DFT results

Ba7MgRu16O48 (P31m)
functional: r2SCAN
shear modulus: 34 GPa
Young's modulus: 91 GPa

CrCoSi (chromium cobalt silicide) (Pnma)
functional: r2SCAN
shear modulus: 125 GPa
Young's modulus: 301 GPa

intermetallic MgNiIn (P63/mmc)
functional: r2SCAN
shear modulus: 33 GPa
Young's modulus: 88 GPa

Tl2Fe2HfMo6O24 (P-1)
functional: r2SCAN+U
shear modulus: 16 GPa
Young's modulus: 38 GPa